Calculated properties

Ba5InI4 (I4/m); r²SCAN; root-mean-square Fermi velocity 4.10 10⁵ m/s; plasma frequency along a 1.63 eV; plasma frequency along b 1.63 eV; plasma frequency along c 2.08 eV
ScMo (Pm-3m); r²SCAN; root-mean-square Fermi velocity 4.19 10⁵ m/s; plasma frequency along a 5.93 eV; plasma frequency along b 5.93 eV; plasma frequency along c 5.93 eV
Sr₂Au₃Sb (Fmmm); r²SCAN; root-mean-square Fermi velocity 5.48 10⁵ m/s; plasma frequency along a 0.91 eV; plasma frequency along b 3.76 eV; plasma frequency along c 3.93 eV
LiSrIn₄ (Immm); r²SCAN; root-mean-square Fermi velocity 8.53 10⁵ m/s; plasma frequency along a 4.27 eV; plasma frequency along b 4.12 eV; plasma frequency along c 4.07 eV